{"formula": "ScNaNbVO7", "sg": "P1", "xc": "PBEsol", "enthalpy of mixing ΔH_mix from the C2 end members ScNaV₂O₇ and ScNaNb₂O₇ [meV atom⁻¹]": 6.791}